DFT results

transition-state theory on ωB97M-V run on gas-phase reaction GaBr3 + NH3 → GaBr2(NH2) + HBr (remark: not checked against measurements; the saddle lies below the separated products; the barrier from the reactants' complex may be much higher) finished: log10 of the pseudo-first-order rate constant in s⁻¹ at 100 Pa of co-reactant and 200 °C = -2.9, log10 of the pseudo-first-order rate constant in s⁻¹ at 100 Pa of co-reactant and 300 °C = -1.9, log10 of the pseudo-first-order rate constant in s⁻¹ at 100 Pa of co-reactant and 400 °C = -1.2
transition-state theory on ωB97M-V//PBE0-D3(BJ) run on the gas-phase reaction TaCl5 + SiH4 → TaHCl4 + SiH3Cl (remark: not checked against measurements) finished: log10 of the pseudo-first-order rate constant in s⁻¹ at 100 Pa of co-reactant and 200 °C = -5.1, log10 of the pseudo-first-order rate constant in s⁻¹ at 100 Pa of co-reactant and 300 °C = -3.7, log10 of the pseudo-first-order rate constant in s⁻¹ at 100 Pa of co-reactant and 400 °C = -2.7
transition-state theory on PBE0-D3(BJ) run on the gas-phase reaction YCp3 + HF → YCp2F + CpH (remark: not checked against measurements; the reactants first form a complex; the barrier from the reactants' complex may be much higher) finished: log10 of the pseudo-first-order rate constant in s⁻¹ at 100 Pa of co-reactant and 300 °C = 6.3, log10 of the pseudo-first-order rate constant in s⁻¹ at 100 Pa of co-reactant and 400 °C = 5.9
transition-state theory on ωB97M(2)//PBE0-D3(BJ) run on gas-phase reaction Co(MeCp)(chd) + NH3 → Co(NH2)(chd) + MeCpH, chd: 1,3-cyclohexadiene (remark: not checked against measurements; the saddle lies below the separated products; far from the other functionals; a ground state's spin is unsure; the products need a change of spin; the barrier from the reactants' complex may be much higher) finished: log10 of the pseudo-first-order rate constant in s⁻¹ at 100 Pa of co-reactant and 200 °C = -30.4, log10 of the pseudo-first-order rate constant in s⁻¹ at 100 Pa of co-reactant and 300 °C = -23.4, log10 of the pseudo-first-order rate constant in s⁻¹ at 100 Pa of co-reactant and 400 °C = -19.4
transition-state theory on ωB97M(2)//PBE0-D3(BJ) run on gas-phase reaction InEt2(hmds) + NH3 → InEt(NH2)(hmds) + C2H6, hmds: bis(trimethylsilyl)amido (remark: not checked against measurements; the barrier from the reactants' complex may be much higher) finished: log10 of the pseudo-first-order rate constant in s⁻¹ at 100 Pa of co-reactant and 200 °C = -7.9, log10 of the pseudo-first-order rate constant in s⁻¹ at 100 Pa of co-reactant and 300 °C = -6.1, log10 of the pseudo-first-order rate constant in s⁻¹ at 100 Pa of co-reactant and 400 °C = -4.9
transition-state theory on ωB97M(2)//PBE0-D3(BJ) run on gas-phase reaction SrCp2 + HF → SrCpF + CpH (remark: not checked against measurements; the saddle lies below the separated products; the reactants first form a complex; the barrier from the reactants' complex may be much higher) finished: log10 of the pseudo-first-order rate constant in s⁻¹ at 100 Pa of co-reactant and 200 °C = 6.6, log10 of the pseudo-first-order rate constant in s⁻¹ at 100 Pa of co-reactant and 300 °C = 6.0, log10 of the pseudo-first-order rate constant in s⁻¹ at 100 Pa of co-reactant and 400 °C = 5.6
transition-state theory on ωB97M-V//PBE0-D3(BJ) run on gas-phase reaction Zr(OiPr)4 + NH3 → Zr(NH2)(OiPr)3 + iPrOH (remark: not checked against measurements; the saddle lies below the separated products; the barrier from the reactants' complex may be much higher) finished: log10 of the pseudo-first-order rate constant in s⁻¹ at 100 Pa of co-reactant and 200 °C = -3.7, log10 of the pseudo-first-order rate constant in s⁻¹ at 100 Pa of co-reactant and 300 °C = -2.9, log10 of the pseudo-first-order rate constant in s⁻¹ at 100 Pa of co-reactant and 400 °C = -2.3
transition-state theory on PBE0-D3(BJ) run on the gas-phase reaction Ti(OtBu)4 + HF → TiF(OtBu)3 + tBuOH (remark: not checked against measurements; the reactants first form a complex; the barrier from the reactants' complex may be much higher) finished: log10 of the pseudo-first-order rate constant in s⁻¹ at 100 Pa of co-reactant and 200 °C = 4.0, log10 of the pseudo-first-order rate constant in s⁻¹ at 100 Pa of co-reactant and 300 °C = 3.6, log10 of the pseudo-first-order rate constant in s⁻¹ at 100 Pa of co-reactant and 400 °C = 3.4
transition-state theory on CCSD(T)//PBE0-D3(BJ) run on gas-phase reaction Rh(EtCp)(cod) + H2 → RhH(cod) + EtCpH, cod: 1,5-cyclooctadiene (remark: not checked against measurements; the saddle lies below the separated products; oxidative addition wasn't searched) finished: log10 of the pseudo-first-order rate constant in s⁻¹ at 100 Pa of co-reactant and 200 °C = -14.9, log10 of the pseudo-first-order rate constant in s⁻¹ at 100 Pa of co-reactant and 300 °C = -11.6, log10 of the pseudo-first-order rate constant in s⁻¹ at 100 Pa of co-reactant and 400 °C = -9.3
transition-state theory on PBE0-D3(BJ) run on the gas-phase reaction W(OEt)6 + H2O → W(OH)(OEt)5 + EtOH (remark: not checked against measurements; the barrier from the reactants' complex may be much higher) finished: log10 of the pseudo-first-order rate constant in s⁻¹ at 100 Pa of co-reactant and 200 °C = -6.6, log10 of the pseudo-first-order rate constant in s⁻¹ at 100 Pa of co-reactant and 300 °C = -5.2, log10 of the pseudo-first-order rate constant in s⁻¹ at 100 Pa of co-reactant and 400 °C = -4.3
transition-state theory on r²SCAN-D4//PBE0-D3(BJ) run on the gas-phase reaction PMe3 + NH3 → PMe2(NH2) + CH4 (remark: not checked against measurements; the barrier from the reactants' complex may be much higher) finished: log10 of the pseudo-first-order rate constant in s⁻¹ at 100 Pa of co-reactant and 200 °C = -27.0, log10 of the pseudo-first-order rate constant in s⁻¹ at 100 Pa of co-reactant and 300 °C = -21.7, log10 of the pseudo-first-order rate constant in s⁻¹ at 100 Pa of co-reactant and 400 °C = -17.9
transition-state theory on CCSD(T)//PBE0-D3(BJ) run on the gas-phase reaction MoF6 + NH3 → MoF5(NH2) + HF (remark: not checked against measurements; the barrier from the reactants' complex may be much higher) finished: log10 of the pseudo-first-order rate constant in s⁻¹ at 100 Pa of co-reactant and 200 °C = -4.8, log10 of the pseudo-first-order rate constant in s⁻¹ at 100 Pa of co-reactant and 300 °C = -3.4, log10 of the pseudo-first-order rate constant in s⁻¹ at 100 Pa of co-reactant and 400 °C = -2.5
transition-state theory on r²SCAN-D4//PBE0-D3(BJ) run on gas-phase reaction Si(OtBu)4 + HF → SiF(OtBu)3 + tBuOH (remark: not checked against measurements; the barrier from the reactants' complex may be much higher) finished: log10 of the pseudo-first-order rate constant in s⁻¹ at 100 Pa of co-reactant and 200 °C = -5.1, log10 of the pseudo-first-order rate constant in s⁻¹ at 100 Pa of co-reactant and 300 °C = -3.7, log10 of the pseudo-first-order rate constant in s⁻¹ at 100 Pa of co-reactant and 400 °C = -2.8
transition-state theory on PBE0-D3(BJ) run on gas-phase reaction WCl5 + HF → WFCl4 + HCl (remark: not checked against measurements; spin-orbit coupling is treated only roughly; the barrier from the reactants' complex may be much higher) finished: log10 of the pseudo-first-order rate constant in s⁻¹ at 100 Pa of co-reactant and 200 °C = 1.3, log10 of the pseudo-first-order rate constant in s⁻¹ at 100 Pa of co-reactant and 300 °C = 1.6, log10 of the pseudo-first-order rate constant in s⁻¹ at 100 Pa of co-reactant and 400 °C = 1.8
transition-state theory on ωB97M(2)//PBE0-D3(BJ) run on gas-phase reaction Rh(Me-amd)(CO)2 + NH3 → Rh(NH2)(CO)2 + HMe-amd, Me-amd: N,N'-dimethylacetamidinato (remark: not checked against measurements; the saddle lies below the separated products; the reactants first form a complex; the barrier from the reactants' complex may be much higher) finished: log10 of the pseudo-first-order rate constant in s⁻¹ at 100 Pa of co-reactant and 200 °C = -7.1, log10 of the pseudo-first-order rate constant in s⁻¹ at 100 Pa of co-reactant and 300 °C = -4.3, log10 of the pseudo-first-order rate constant in s⁻¹ at 100 Pa of co-reactant and 400 °C = -2.3
transition-state theory on r²SCAN-D4//PBE0-D3(BJ) run on gas-phase reaction Rh(allyl)(C2H4)2 + NH3 → Rh(NH2)(C2H4)2 + propene (remark: not checked against measurements; the saddle lies below the separated products; the barrier from the reactants' complex may be much higher) finished: log10 of the pseudo-first-order rate constant in s⁻¹ at 100 Pa of co-reactant and 200 °C = -5.2, log10 of the pseudo-first-order rate constant in s⁻¹ at 100 Pa of co-reactant and 300 °C = -3.9, log10 of the pseudo-first-order rate constant in s⁻¹ at 100 Pa of co-reactant and 400 °C = -3.0
transition-state theory on CCSD(T)//PBE0-D3(BJ) run on the gas-phase reaction AlMeCl2 + HF → AlFCl2 + CH4 (remark: not checked against measurements; the reactants first form a complex; the barrier from the reactants' complex may be much higher) finished: log10 of the pseudo-first-order rate constant in s⁻¹ at 100 Pa of co-reactant and 200 °C = 3.9, log10 of the pseudo-first-order rate constant in s⁻¹ at 100 Pa of co-reactant and 300 °C = 3.7, log10 of the pseudo-first-order rate constant in s⁻¹ at 100 Pa of co-reactant and 400 °C = 3.6
transition-state theory on PBE0-D3(BJ)//ωB97M-V run on gas-phase reaction Ir(EtCp)(cod) + NH3 → Ir(NH2)(cod) + EtCpH, cod: 1,5-cyclooctadiene (remark: not checked against measurements; the saddle lies below the separated products; a species has a lower, rearranged form; the barrier from the reactants' complex may be much higher) finished: log10 of the pseudo-first-order rate constant in s⁻¹ at 100 Pa of co-reactant and 200 °C = -15.4, log10 of the pseudo-first-order rate constant in s⁻¹ at 100 Pa of co-reactant and 300 °C = -11.0, log10 of the pseudo-first-order rate constant in s⁻¹ at 100 Pa of co-reactant and 400 °C = -8.3
transition-state theory on ωB97M-V//PBE0-D3(BJ) run on gas-phase reaction InCp + NH3 → In(NH2) + CpH (remark: not checked against measurements; the saddle lies below the separated products; the barrier from the reactants' complex may be much higher) finished: log10 of the pseudo-first-order rate constant in s⁻¹ at 100 Pa of co-reactant and 200 °C = -9.5, log10 of the pseudo-first-order rate constant in s⁻¹ at 100 Pa of co-reactant and 300 °C = -7.3, log10 of the pseudo-first-order rate constant in s⁻¹ at 100 Pa of co-reactant and 400 °C = -5.8
transition-state theory on ωB97M(2)//PBE0-D3(BJ) run on the gas-phase reaction MgCp2 + NH3 → MgCp(NH2) + CpH (remark: not checked against measurements; the saddle lies below the separated products; the barrier from the reactants' complex may be much higher) finished: log10 of the pseudo-first-order rate constant in s⁻¹ at 100 Pa of co-reactant and 200 °C = -5.9, log10 of the pseudo-first-order rate constant in s⁻¹ at 100 Pa of co-reactant and 300 °C = -4.2, log10 of the pseudo-first-order rate constant in s⁻¹ at 100 Pa of co-reactant and 400 °C = -3.1
transition-state theory on PBE0-D3(BJ) run on the gas-phase reaction Sn(OtBu)4 + NH3 → Sn(NH2)(OtBu)3 + tBuOH (remark: not checked against measurements; the saddle lies below the separated products; the barrier from the reactants' complex may be much higher) finished: log10 of the pseudo-first-order rate constant in s⁻¹ at 100 Pa of co-reactant and 200 °C = -0.9, log10 of the pseudo-first-order rate constant in s⁻¹ at 100 Pa of co-reactant and 300 °C = -0.3, log10 of the pseudo-first-order rate constant in s⁻¹ at 100 Pa of co-reactant and 400 °C = 0.1
transition-state theory on r²SCAN-D4//PBE0-D3(BJ) run on the gas-phase reaction Al(Me-amd)3 + H2O → Al(OH)(Me-amd)2 + HMe-amd, Me-amd: N,N'-dimethylacetamidinato (remark: not checked against measurements; the saddle lies below the separated products; the reactants first form a complex; the barrier from the reactants' complex may be much higher) finished: log10 of the pseudo-first-order rate constant in s⁻¹ at 100 Pa of co-reactant and 200 °C = 3.9, log10 of the pseudo-first-order rate constant in s⁻¹ at 100 Pa of co-reactant and 300 °C = 3.4, log10 of the pseudo-first-order rate constant in s⁻¹ at 100 Pa of co-reactant and 400 °C = 3.0
transition-state theory on CCSD(T)//PBE0-D3(BJ) run on gas-phase reaction GaMe2Cl + NH3 → GaMeCl(NH2) + CH4 (remark: not checked against measurements; the barrier from the reactants' complex may be much higher) finished: log10 of the pseudo-first-order rate constant in s⁻¹ at 100 Pa of co-reactant and 200 °C = -7.0, log10 of the pseudo-first-order rate constant in s⁻¹ at 100 Pa of co-reactant and 300 °C = -5.3, log10 of the pseudo-first-order rate constant in s⁻¹ at 100 Pa of co-reactant and 400 °C = -4.0
transition-state theory on CCSD(T)//PBE0-D3(BJ) run on the gas-phase reaction HfI4 + NH3 → HfI3(NH2) + HI (remark: not checked against measurements; the barrier from the reactants' complex may be much higher) finished: log10 of the pseudo-first-order rate constant in s⁻¹ at 100 Pa of co-reactant and 200 °C = -5.0, log10 of the pseudo-first-order rate constant in s⁻¹ at 100 Pa of co-reactant and 300 °C = -3.5, log10 of the pseudo-first-order rate constant in s⁻¹ at 100 Pa of co-reactant and 400 °C = -2.4